We ran DFT (PBEsol) on the (100) face of C4Ti3W in I4/mmm, No. 139 (8.6 Å thick film) and found that its calculated bandgap energy is 0.00 eV.
We ran r2SCAN+SOC on the (100) face of ClCs5F4 in C2/m, No. 12 (12.5 Å thick film) (remark: doubtful) and found that its calculated direct gap E_g,dir is 4.572 eV.